| Formula | System | Functional | Remark | Result |
|---|---|---|---|---|
| neutral Nb atom interacting with a neutral Au atom in vacuum | collision: head-on, energy: CM frame, electronic state: lowest found | scalar-relativistic r²SCAN | not checked against measurements | classical turning point at 1000 eV 0.730 Å; classical turning point at 3000 eV 0.533 Å |
| neutral He atom interacting with a neutral Kr atom in vacuum | collision: head-on, energy: CM frame, electronic state: lowest found | scalar-relativistic LDA | the same calculation in r2SCAN missed its lab check on noble gases' repulsion below 80 eV | classical turning point at 1000 eV 0.2412 Å; classical turning point at 3000 eV 0.1377 Å |
| an isolated pair of neutral Se and Pd atoms | lowest electronic state found, head-on collision, by centre-of-mass energy | scalar-relativistic Hartree-Fock | not checked against measurements | classical turning point at 1000 eV 0.641 Å; classical turning point at 3000 eV 0.4615 Å |
| free pair of neutral selenium atoms | collision: head-on, energy: CM frame, electronic state: lowest found | scalar-relativistic PBE0 | not checked against measurements | classical turning point at 1000 eV 0.608 Å; classical turning point at 3000 eV 0.423 Å |
| neutral Ca atom interacting with a neutral Bi atom in vacuum | collision: head-on, energy: CM frame, electronic state: lowest found | scalar-relativistic LDA | not checked against measurements; lacks spin-orbit coupling, which matters here | classical turning point at 1 eV 2.150 Å; classical turning point at 3 eV 2.008 Å; classical turning point at 10 eV 1.766 Å; classical turning point at 30 eV 1.493 Å; classical turning point at 100 eV 1.179 Å |
| neutral Ag atom interacting with a neutral Hg atom in vacuum | collision: head-on, energy: CM frame, electronic state: lowest found | scalar-relativistic MP2 | not checked against measurements; less sure, as one determinant describes the pair poorly | classical turning point at 300 eV 1.009 Å |
| neutral Mg atom interacting with a neutral Sc atom in vacuum | collision: head-on, energy: CM frame, electronic state: lowest found | scalar-relativistic LDA | not checked against measurements | classical turning point at 1 eV 2.123 Å; classical turning point at 3 eV 1.867 Å; classical turning point at 10 eV 1.505 Å; classical turning point at 30 eV 1.208 Å; classical turning point at 100 eV 0.900 Å; classical turning point at 300 eV 0.625 Å |
| neutral As atom interacting with a neutral Pb atom in vacuum | collision: head-on, energy: CM frame, electronic state: lowest found | scalar-relativistic MP2 | not checked against measurements | classical turning point at 300 eV 0.943 Å |
| neutral P atom interacting with a neutral Cl atom in vacuum | collision: head-on, energy: CM frame, electronic state: lowest found | scalar-relativistic MP2 | not checked against measurements | classical turning point at 1 eV 1.560 Å; classical turning point at 3 eV 1.499 Å; classical turning point at 10 eV 1.365 Å; classical turning point at 30 eV 1.183 Å; classical turning point at 100 eV 0.925 Å; classical turning point at 300 eV 0.651 Å |
| neutral F atom interacting with a neutral Os atom in vacuum | collision: head-on, energy: CM frame, electronic state: lowest found | scalar-relativistic LDA | not checked against measurements | classical turning point at 300 eV 0.696 Å; classical turning point at 1000 eV 0.4994 Å; classical turning point at 3000 eV 0.3411 Å |
| neutral I atom interacting with a neutral Ir atom in vacuum | collision: head-on, energy: CM frame, electronic state: lowest found | scalar-relativistic PBE0 | not checked against measurements; lacks spin-orbit coupling, which matters here | classical turning point at 1 eV 1.948 Å; classical turning point at 3 eV 1.875 Å; classical turning point at 10 eV 1.722 Å; classical turning point at 30 eV 1.524 Å; classical turning point at 100 eV 1.268 Å |
| neutral K atom interacting with a neutral Ti atom in vacuum | collision: head-on, energy: CM frame, electronic state: lowest found | scalar-relativistic Hartree-Fock | not checked against measurements | classical turning point at 3000 eV 0.316 Å |